Boltzmann equation in r2SCAN predicts that spinel MgRh2O4 (temperature: 300) has a directionally averaged lattice contribution to the thermal conductivity at 300 K (DFT, r2SCAN) of 55.8 W/m·K, a lattice contribution to the thermal conductivity along the least conducting axis at 300 K, calculated by solving the BTE with the r²SCAN functional of 55.83 W/m·K, a κL anisotropy (max/min) at 300 K from the r²SCAN phonon BTE of 1.00, a mean ratio of phonon line width to phonon frequency at 300 K (DFT-BTE, r2SCAN) of 0.5 % and a ratio of coherence conductivity κc to total lattice thermal conductivity κL at 300 K (BTE with the r2SCAN functional) of 1 %.

r2SCAN+D4 gives TeCl2 (tellurium dichloride) (Pnn2) a volume per atom of 29.8 Å^3/atom.

r2SCAN predicts that Cd6Ti6TeO20 (P1) has a volume per atom of 11.5 Å^3/atom.

r2SCAN gives ScRhAl5 (P4/mmm) a line resistivity at 8 nm linewidth and 300 K (square cross-section, r2SCAN) of 23.2 micro-ohm cm.

r2SCAN gives Mg2CdP2 (P-3m1) a magnetic moment of 0.00 μB per atom.

r2SCAN predicts that MgRh2Ge (Fm-3m) has a volume per atom of 13.8 Å^3/atom.

r2SCAN gives YRu2Ge2 (I4/mmm) an imaginary part of the interband dielectric function averaged over 800–2500 nm of 21.1, a spectrally averaged (700–1350 nm) volume-normalised absorption of a small nanosphere in water of 8.2 μm² per μm³ and a spectrally averaged (400–700 nm) volume-normalised absorption of a small nanosphere in water of 16.5 μm² per μm³.

r2SCAN gives double perovskite Sr2MgTeO6 (I4/m) a largest principal effective mass of holes of 2.82 m_0, an energy separation between the highest and second-highest valence bands at the VBM k-point of 0.00 eV, a minimum energy separation to the next conduction band for states near the CBM of 2.62 eV and a smallest energy separation to the next band among states near the valence band maximum of 0.00 eV.

r2SCAN predicts that InSe (indium monoselenide) (C2/m) has a magnetic moment of 0.00 μB per atom.

r2SCAN+D4 predicts that Zn3Te2I2 (Pmc2_1) has a magnetic moment of 0.00 μB per atom.

r2SCAN, of the electrons alone gives half-Heusler FeZrTe an index of refraction of 4.314 and a n_max − n_min of 0.000.

a learned potential, harmonic, on a structure that the potential relaxed and DFT didn't predicts that Y2ScMg4Ir3 (P4/mbm) (element: Sc) has a lowest zone-center optical phonon frequency (MLIP, imaginary shown as negative) of -28 cm^-1, a maximum phonon frequency at Γ from a machine-learned interatomic potential (no NAC) of 343 cm^-1, a MLIP-predicted frequency of the softest cell-doubling mode (negative for an unstable mode) of -82 cm^-1, an imaginary soft-mode frequency from an ML potential (most negative value, 0 if none) of -82 cm^-1 and a MLIP maximum phonon frequency of 343 cm^-1.